First-principles data

According to LDA, Sc2MnRh3 [P-3m1] (remark: doubtful: it includes the strain energy of another functional's geometry) has a formation energy from the elements of -0.65 eV atom⁻¹.
According to PET-OMAD-S (machine-learned potential), Zr6GaSi [P-6m2] has a formation energy from the elements of -0.39 eV atom⁻¹.
At the r2SCAN level, Al2GaN4Y [Cmmm] shows a formation energy from the elements of -1.03 eV atom⁻¹.
According to PET-OMat-S (machine-learned potential), B6NP5 [Pmm2] has a formation energy from the elements of -0.36 eV atom⁻¹.
According to OFR2, MoSe2Te2Zr [P-3m1] (remark: doubtful: it includes the strain energy of another functional's geometry) has a formation energy from the elements of -0.69 eV atom⁻¹.
At the PBEsol level, CNNb2V2 [P3m1] shows a formation energy from the elements of -0.74 eV atom⁻¹.
According to r2SCAN, Zr4Ni4LiAg [P4/mbm] has a formation energy from the elements of -0.32 eV atom⁻¹.
At the GAM level, BiSb3Ti2 [Fmm2] shows a formation energy from the elements of -0.17 eV atom⁻¹.